compound, space group, system, functional, average electron effective mass [m₀]
B2AsP, P-4m2, 1 + 1 superlattice, PBEsol, 0.34
Ba2 O1 Te1, P4/nmm, -, SCAN, 0.38
CaMgGeSiN4, I-4, 1 + 1 superlattice, WC, 0.30
As1 P1 Sn1 Zn1, I2_12_12_1, 1:1 superlattice, mBEEF, 0.06